r²SCAN+rVV10 run on La₂PdAg₂Bi₄ (space group P4/mmm, #123) finished: E_f = -0.45 eV/atom